Co4NiRuCu2 (P2/m)
functional: PET-OMat-S (machine-learned potential)
mean atomic volume: 11.6 Å3/atom

strontium digallide (P6/mmm), -1.5% uniaxial strain along [1-100]
functional: optB88-vdW
mean atomic volume: 26.1 Å3/atom

PbCdTe2 (P3m1)
functional: DFT-LDA
mean atomic volume: 37.6 Å3/atom

WSSe (P-3m1)
functional: PBE+D3(BJ)
mean atomic volume: 18.6 Å3/atom

YLuRu6C4 (P6/mmm), +0.75% biaxial strain in the (0001) plane
functional: r²SCAN
a: 5.489 angstrom
lattice parameter c: 5.785 angstrom
crystal density: 10.10 g/cm3
mean distance to the closest neighbouring atom: 2.266 angstrom
smallest first-neighbour distance of ruthenium: 2.138 angstrom
first-shell Ru bond distance (max.): 2.153 angstrom

AuInSn (Amm2), +1% uniaxial strain along [001]
functional: r²SCAN
mean atomic volume: 24.5 Å3/atom

ordered K0.5Na0.5I (R-3m), +3% biaxial strain in the (0001) plane
functional: PET-MAD-S 1.6 (machine-learned potential)
lowest zone-center optical phonon frequency (negative if imaginary): 51.84 cm⁻¹

BaSr2Sn3O9 (P4/mmm)
functional: PBE0@PBE
calculated minimum direct band gap: 4.338 eV

HgInO2 (R-3m)
functional: GGA-PBEsol
electronic density of states near the Fermi level (within about 0.2 eV): 0.392 states/eV per atom
average v_F: 3.493 10⁵ m/s

ordered In0.4Ga0.4Al0.2As (R3m), +3% biaxial strain in the (0001) plane, other dimensions held
functional: GGA-PBEsol
mean distance to the closest neighbouring atom: 2.535 angstrom
smallest first-neighbour distance of arsenic: 2.472 angstrom
first-shell As bond distance (max.): 2.663 angstrom

Ba2RuTaO6 (P4/mmm), +1% biaxial strain in the (001) plane
functional: HSE
calculated E_g: 0.00 eV

FeCoGeSi (P21), +1.5% biaxial strain in the (001) plane
functional: rSCAN
total magnetic moment per atom: 0.30 μB/atom

ZrMoN2 (R-3m)
functional: GGA-PBEsol
mean atomic volume: 10.8 Å3/atom

Hg2SSe (P3m1), -2% biaxial strain in the (0001) plane
functional: SevenNet-0 (machine-learned potential)
mean atomic volume: 28.3 Å3/atom

CoNiSi4 (C2/m), -0.75% biaxial strain in the (001) plane
functional: GGA-PBEsol
first-shell Si bond distance (max.): 2.728 angstrom
ε_⊥ (normal to the (001) plane): 0.768 %

PdNi3Ge4 (Pm), -1.6% biaxial strain in the (010) plane
functional: DFT-LDA
mean atomic volume: 13.4 Å3/atom

SiGe (Pmna)
functional: MACE-MPA-0 (machine-learned potential)
K_0: 79 GPa

rock-salt magnesium oxide
functional: GGA-PBEsol
ν_VRH: 0.186
isotropic aggregate V_P: 9.537 km/s
speed of sound (shear waves, polycrystal): 5.921 km/s
elastic-constant Debye temperature T_D: 922.2 K
experiment: Poisson's ratio 0.18 (rock salt, 293 K), longitudinal speed of sound 9.32 km/s (293 K), transverse speed of sound 6.051 km/s (rock salt, 298 K, Hill average of single-crystal elastic constants, ultrasonic pulse), Debye temperature 946 K (limit as T approaches 0 K)

Pt5Pd3Si8 (Pm)
functional: GGA-PBE
electronic density of states near the Fermi level (within about 0.4 eV): 0.254 states/eV per atom

CdHgTe2 (P-4m2)
functional: GGA-PBEsol
lowest zone-center optical phonon frequency (negative if imaginary): 25.72 cm⁻¹

Sb4GaVSe10 (Cm)
functional: PW91
remark: doubtful: the gap is so narrow that the bands may be crossed or inverted
calculated minimum direct band gap: 0.408 eV

Rb2KCrF6 (Fm-3m)
functional: GGA-PBE
Hill shear modulus: 15.52 GPa
Hill-averaged Young's modulus: 40.68 GPa
elastic tensor component C11: 77.72 GPa
elastic tensor component C12: 14.81 GPa
elastic tensor component C44: 9.26 GPa
max. atomic spin moment m_s: 2.808 μ_B

nickel(II) bromide (P-3m1)
functional: rev-vdW-DF2
elastic tensor component C44: 6.46 GPa
max. atomic spin moment m_s: 1.346 μ_B
ν_VRH: 0.271
experiment: NiBr2 (CdCl2 type, R-3m): ordered moment 2 μB (for Ni)

KBiRu2O6 (Imm2), -4.5% uniaxial strain along [001], other dimensions held
functional: rSCAN
electronic density of states near the Fermi level (within about 0.2 eV): 0.262 states/eV per atom
DOS spin polarization near E_F: -96.41 %
max. atomic spin moment m_s: 1.402 μ_B